Computed values

Task: estimate the r2SCAN on HSE06 geometries result for Ba on Hf's site next to S on O's site in monoclinic HfO2 (space group P21/c) (charge +1, spin 1/2, on the O site with 3 Hf at a mean 2.08 Å, about C1 symmetry, nucleus: O with 3 Hf at 2.04 to 2.13 Å, 2.46 Å from the atom with the most spin) (remark: this charge is never the stable one).
Answer: ¹⁷O CQ 1.14 MHz and N↑ − N↓ in the atom's Voronoi cell 0.099 electrons

Task: estimate the PBEsol on HSE06 geometries result for the Hf_Zr–Oᵢ center in baddeleyite (zirconia) (charge +1, spin 1/2, about C1 symmetry, nucleus: O with 1 O at 1.37 Å, 2 Zr at 2.19 to 2.58 Å and 1 Hf at 2.81 Å, part of the defect and with the most spin) (remark: this charge is never the stable one; the sign means little, as η is near 1).
Answer: ¹⁷O CQ 12.4 MHz